First-principles data

crystal	symmetry	case	theory	remark	result
Fe3CoB4	Amm2, #38	-	RPBE	-	electronic DOS in a window of about ±0.4 eV centered on the Fermi energy 0.725 states/eV per atom; spin polarization near EF -43.42 %; largest single-site spin moment (m_max) 1.050 Bohr magnetons
ZrWGa6	C2/m, #12	germanium at the gallium position (Ge_Ga) (next to 8 Ga, 3 W and 1 Zr), 16.7% Ge doping	PW91	-	electronic DOS in a window of about ±0.4 eV centered on the Fermi energy 0.444 states/eV per atom
Sn2SSeTe2	P3m1, #156	bismuth at the tellurium position (Bi_Te) (site 2 of 2), 12.5% Bi doping	r²SCAN+D3(BJ)	-	electronic DOS in a window of about ±0.4 eV centered on the Fermi energy 0.377 states/eV per atom
Hf4CN3	Cmmm, #65	oxygen at the nitrogen position (O_N) (site 1 of 2), substitution level 1/12	PBEsol	-	electronic DOS in a window of about ±0.4 eV centered on the Fermi energy 0.261 states/eV per atom
TaMoS4	P-6m2, #187	-	vdW-DF-cx	-	electronic DOS in a window of about ±0.4 eV centered on the Fermi energy 0.335 states/eV per atom
alpha-elemental chromium	-	-	PBEsol	doubtful	electronic DOS in a window of about ±0.4 eV centered on the Fermi energy 0.728 states/eV per atom; direction-averaged ωp 7.357 eV; ρ0λ averaged over transport directions 5.705 10⁻¹⁶ Ω m²
α-Ti	P63/mmc	neutral Ti vacancy, 36-atom cell	LDA	-	electronic DOS in a window of about ±0.4 eV centered on the Fermi energy 1.375 states/eV per atom
MoCr3B4	Amm2, #38	tungsten at the chromium position (W_Cr) (site 2 of 2), 16.7% W doping	PBEsol	-	electronic DOS in a window of about ±0.4 eV centered on the Fermi energy 0.607 states/eV per atom
MoCoNiSi3	R3m, #160	-	LAK	doubtful: the average over energy may be far from the value at the Fermi level itself, and can even change the other way	electronic DOS in a window of about ±0.4 eV centered on the Fermi energy 0.494 states/eV per atom
Mo4Ge5Si3	Pm, #6	-	PBE	-	electronic DOS in a window of about ±0.4 eV centered on the Fermi energy 0.130 states/eV per atom
cubic SrTaO3	-	neutral antisite strontium on the tantalum sublattice (Sr_Ta), 40 atoms/cell	rev-vdW-DF2	doubtful	electronic DOS in a window of about ±0.4 eV centered on the Fermi energy 0.216 states/eV per atom
BaPtP	P213, #198	-	PBE	-	electronic DOS in a window of about ±0.4 eV centered on the Fermi energy 0.412 states/eV per atom